We ran PBEsol on Ni3Ag6InSb (Cm) and found that its mean In–neighbor distance (12 nearest neighbors) is 2.818 Å and its mean Sb–neighbor distance (12 nearest neighbors) is 2.836 Å.
We ran r²SCAN on Ag7In3 (C2/m) and found that its mean In–neighbor distance (12 nearest neighbors) is 2.984 Å.
When Ag₂Au₃In₅Ni₂ (Imm2) is calculated with r²SCAN, the mean In–neighbor distance (12 nearest neighbors) is 3.020 Å.
When Ga₂Ge₂InLu₃Ni (Amm2) is calculated with r²SCAN, the mean In–neighbor distance (12 nearest neighbors) is 2.995 Å.